First-principles data

HoZrPt<sub>6</sub> in No. 225 by DFT-r2SCAN (remark: 4f moments left out) → magnetic moment 0.00 μB per atom
Ru<sub>16</sub>AgSi<sub>15</sub> in No. 225 by DFT-r2SCAN → density 8.89 g/cm³, energy above competing phases 46 meV/atom, cohesive energy 6.00 eV/atom, states at Fermi level 0.19 per eV per atom
MgMnGe in No. 129, (100) slab, slab: large by RPBE → adsorption energy of N by RPBE -0.48 eV
Pd<sub>4</sub>ZnSi in No. 26 by DFT-r2SCAN → formation energy -0.58 eV per atom
Co<sub>2</sub>Ir in No. 194 by DFT-r2SCAN → bulk modulus 263 GPa
Ti3TaIn2C2 in P3m1 by r²SCAN+rVV10 → shear modulus 112 GPa, Young's modulus 271 GPa
Lu<sub>5</sub>Te<sub>7</sub> in No. 12, (101) slab by DFT-r2SCAN → work function 3.99 eV
α-Hg in No. 166, (12-32) slab by r²SCAN+rVV10 → work function 4.37 eV; vs measured: Hg (solid, R-3m): work function = 4.49 eV (83 to 234 K, photoelectric threshold)
MnCo<sub>3</sub>Al<sub>4</sub> in No. 139 by DFT-r2SCAN → bulk modulus 132 GPa
AgGa2 in P4/mmm, (001) surface by DFT-r2SCAN (remark: on (001), next to Ga) → barrier to splitting gaseous H2O in r2SCAN 0.54 eV, barrier to splitting adsorbed H2O in r2SCAN 0.69 eV, transition-state energy for splitting H2O in r2SCAN 0.538 eV, energy of H2O's fragments side by side in r2SCAN -0.56 eV
Zr<sub>6</sub>N in No. 162, ion: O, by: interstitial, directions: 1 by a learned potential (on structures that it relaxed and DFT didn't) → migration barrier for interstitial O along the easiest path, by a learned potential 1.88 eV
Li<sub>6</sub>AuTl in No. 166 by r²SCAN+rVV10 → calculated band gap 0.00 eV
LaMg6Ge2 in P-3m1, (01-13) surface by DFT-r2SCAN → adsorption energy of whole H2 in r2SCAN -0.11 eV
Ca<sub>4</sub>In<sub>6</sub>O<sub>13</sub> in No. 45 by a search for surface states (r²SCAN) (remark: may differ on a face or cut of like energy) → calculated reach of empty surface states into the gap 0.31 eV, calculated reach of filled surface states into the gap 0.20 eV, calculated part of the gap that surface states fill 0.51 eV
SrTi<sub>2</sub>Bi<sub>2</sub>O in No. 123 by DFT-PBEsol → calculated band gap 0.00 eV
PaOsAl<sub>2</sub> in No. 11, neutral aluminum-site vacancy (V<sub>Al</sub>), under aluminum-rich conditions by DFT-r2SCAN → formation energy 2.17 eV
Y<sub>7</sub>NbSi<sub>8</sub>O<sub>28</sub> in No. 1 by DFT-r2SCAN → bulk modulus 146 GPa
MnAlSi in I4mm by r²SCAN's harmonic phonons, and in part a learned potential's expansion of a structure that it relaxed and DFT didn't → zero-point shift of the gap, with r2SCAN's phonons -93 meV, shift of the gap at 300 K from the static crystal's, with r2SCAN's phonons -125 meV, change of the gap with temperature near 300 K, with r2SCAN's phonons -0.212 meV/K
Sc2GaC in P63/mmc by DFT-r2SCAN → bulk modulus 94 GPa
Mg2CdTe3 in Cmc21 by DFT-r2SCAN → electronic permittivity by r2SCAN 5.60
Ti<sub>4</sub>GaC<sub>3</sub> MAX phase, neutral gallium-site vacancy (V<sub>Ga</sub>), under gallium-rich conditions by DFT-r2SCAN → formation energy 2.75 eV
2H-GaS by DFT-HSE06 → band gap of a free layer in HSE06 3.29 eV
BaSm<sub>2</sub>O<sub>4</sub> in No. 62 by G0W0@r²SCAN (remark: 4f levels left out) → calculated band gap by G0W0 5.20 eV
ZnBeGe<sub>2</sub>N<sub>4</sub> in No. 7 by r²SCAN+rVV10 → formation energy -0.59 eV per atom